| Compound | Case | Method | Remark | Effective co-ordination number of hafnium | Maximum Hf displacement from the ideal position [Å] | Average length of the bonds to titanium [Å] | Shortest Ti bond length [Å] | Effective co-ordination number of titanium | Maximum Ti displacement from the ideal position [Å] |
|---|---|---|---|---|---|---|---|---|---|
| superlattice of alternating (111) layers of perovskite CaTiO3 and CaHfO3 | period: 1 + 1 cation planes, stress: zero, space group: P21/c | r2SCAN+rVV10 | not checked against measurements | 6 | 0.00 | 1.964 | 1.961 | 6 | 0.00 |